Computed values

We ran r2SCAN+rVV10 on 6-layer WSe2 in AbA BcB AbA CaC AbA BcB stacking (stacking written from the bottom layer up, anion sites capitalized) (remark: not checked against measurements) and found that its average electrostatic potential at the atoms of layer 2 relative to those of layer 1 (layers numbered from the bottom) is -38.9 mV, its areal density of electrons transferred upward from layer 1 to layer 2 is 1.37 ×10¹² cm⁻², its average electrostatic potential at the atoms of layer 3 relative to those of layer 2 (layers numbered from the bottom) is 48.2 mV, its areal density of electrons transferred upward from layer 2 to layer 3 is -1.48 ×10¹² cm⁻², its average electrostatic potential at the atoms of layer 4 relative to those of layer 3 (layers numbered from the bottom) is 48.4 mV and its areal density of electrons transferred upward from layer 3 to layer 4 is -1.49 ×10¹² cm⁻².
We ran rev-vdW-DF2 on 6-layer MoS2 with AbA BcB CaC AbA CaC AbA stacking (stacking written from the bottom layer up, anion sites capitalized) (remark: not checked against measurements) and found that its average electrostatic potential at the atoms of layer 2 relative to those of layer 1 (layers numbered from the bottom) is -53.1 mV, its average electrostatic potential at the atoms of layer 3 relative to those of layer 2 (layers numbered from the bottom) is -63.2 mV, its average electrostatic potential at the atoms of layer 4 relative to those of layer 3 (layers numbered from the bottom) is -61.7 mV, its average electrostatic potential at the atoms of layer 5 relative to those of layer 4 (layers numbered from the bottom) is 60.3 mV and its average electrostatic potential at the atoms of layer 6 relative to those of layer 5 (layers numbered from the bottom) is -70.3 mV.
When a 6-layer stack of BN in Ab Bc Ab Ca Ab Bc stacking (stacking written from the bottom layer up, anion sites capitalized) is calculated with HSE06 on r2SCAN+rVV10 geometries (remark: not checked against measurements), the average electrostatic potential at the atoms of layer 2 relative to those of layer 1 (layers numbered from the bottom) is 130.7 mV, the average electrostatic potential at the atoms of layer 3 relative to those of layer 2 (layers numbered from the bottom) is -113.3 mV, the average electrostatic potential at the atoms of layer 4 relative to those of layer 3 (layers numbered from the bottom) is -115.1 mV, the average electrostatic potential at the atoms of layer 5 relative to those of layer 4 (layers numbered from the bottom) is 112.8 mV and the average electrostatic potential at the atoms of layer 6 relative to those of layer 5 (layers numbered from the bottom) is 91.1 mV.
When AbbA–CaaC–AbbA–BaaB-stacked 4L GaS (stacking written from the bottom layer up, anion sites capitalized) is calculated with rev-vdW-DF2 (remark: not checked against measurements), the average electrostatic potential at the atoms of layer 2 relative to those of layer 1 (layers numbered from the bottom) is 22.8 mV, the average electrostatic potential at the atoms of layer 3 relative to those of layer 2 (layers numbered from the bottom) is -16.0 mV and the average electrostatic potential at the atoms of layer 4 relative to those of layer 3 (layers numbered from the bottom) is -7.1 mV.
We ran rev-vdW-DF2 on a 4-layer stack of GaSe in AbbA BccB CbbC AccA stacking (sites lettered from the bottom, anions in capitals) (remark: not checked against measurements) and found that its average electrostatic potential at the atoms of layer 2 relative to those of layer 1 (layers numbered from the bottom) is -13.4 mV, its average electrostatic potential at the atoms of layer 3 relative to those of layer 2 (layers numbered from the bottom) is 0.0 mV and its average electrostatic potential at the atoms of layer 4 relative to those of layer 3 (layers numbered from the bottom) is 13.4 mV.